First-principles data

hybrid DFT (HSE06) predicts that LiCuAg3Zn4 (Imm2) has an average volume per atom of 15.2 Å³ per atom.

DFT (r2SCAN) gives Be_Si (next to 4 Hf and 4 Si) in hafnium disilicide (#15) (1 in every 20 substituted) a density of electronic states g(E) within roughly 0.4 eV on either side of the Fermi level of 0.188 states/eV per atom.